Au12Zn6In (space group R-3) | r2SCAN meta-GGA | electron occupation of the 5p subshell per indium atom 2.6 | normalized first moment of the occupied In 5p projected density of states about EF -4.14 eV